Computed values

Crystal, Case, Method, Remark, Result
single-layer WS2 with an amorphous HfO2 overlayer, W atom (bonded to 5 S at 2.37 to 2.41 Å; 2.4 Å from the defect's centre; 3.0 Å into the monolayer WS2 from the other interface) at an S vacancy (charge -1; spin moment 1 μB; 1.5 Å into the monolayer WS2 from the interface) in a stack, r2SCAN ΔSCF on HSE06+D3(BJ) geometries, atoms' shifts narrowly missed their lab check; one small model of the interface; the mean of any spin-split line, ΔBE W 4f vs. the mean reference line in pristine monolayer WS2 -0.90 eV
single-layer WSe2 with an amorphous HfO2 overlayer, W atom (bonded to 1 F at 2.22 Å and 5 Se at 2.49 to 2.53 Å; bonded to the added F; 3.1 Å into the monolayer WSe2 from the other interface) at a Se vacancy with added 2 F (charge 0; 1.3 Å into the monolayer WSe2 from the interface) in a stack, PBEsol ΔSCF on HSE06+D3(BJ) geometries, atoms' shifts narrowly missed their lab check; one small model of the interface, ΔBE W 4f vs. the mean reference line in pristine monolayer WSe2 0.54 eV; initial-state part of the W 4f shift (relative to the mean line inside the monolayer WSe2 without the defect) 0.59 eV; final-state (screening) part of the W 4f shift (relative to the mean line inside the monolayer WSe2 without the defect) -0.05 eV
a-Al2O3 between two W(110) contacts (6.2 extra O/nm²), W atom (bonded to 1 O at 2.06 Å and 10 W at 2.69 to 3.25 Å; bonded to the added O; 4.4 Å into the electrode from the electrode's other outer plane) at interstitial O (3.3 Å into the electrode from the electrode's outer plane) in a stack, r2SCAN ΔSCF, "atoms' shifts narrowly missed their lab check; one small model of the interface; the stack has a lower, rebuilt form", defect-induced shift in the W 4f binding energy of the same atom 0.22 eV